DFT results

Formula	Symmetry	System	Method	Remark	Result
3R-CuGaO2	-	point defect Na_Ga, 7.69% Na-doped	SOGGA	-	total spin magnetic moment of the cell 1.999 μB; maximum local spin moment 0.151 μB
triclinic Nb3VO10	P1, No. 1	-	PET-OMAD-S (machine-learned potential)	doubtful: the cell and its end members may not have kept one structure	mixing enthalpy with respect to C2/m Nb2O5 and C2/m V2O5 17.99 meV atom⁻¹
orthorhombic WMoIrAg	Pmm2, No. 25	(010) slab, 6.7 Å slab	HSE	doubtful: it includes the strain energy of another functional's geometry	E_surf 2.3 J/m2
cubic Pd7In	Fm-3m, No. 225	point defect Ag_In, 1 out of 4	r²SCAN	-	energy of substitution 1.8 eV